{"formula": "a-InGaZnO4", "case": "O atom (neighbours Ga at 1.87 Å (which has 4 O), In at 2.16 Å (5 O), Zn at 2.26 Å (5 O), In at 2.34 Å (5 O); 2.39 Å from the defect) at an O vacancy (charge +2; the missing O was bonded to 3 In and 1 Zn; nearest metals Zn at 1.7 Å, In at 2.2 Å, In at 2.3 Å, Ga at 3.1 Å and Ga at 3.3 Å)", "xc": "r2SCAN meta-GGA", "remark": "such values missed their lab check; a learned potential made the glass; includes a lasting rearrangement of the glass", "quadrupole coupling C_Q of ¹⁷O [MHz]": -3.30, "field-gradient asymmetry η": 0.39}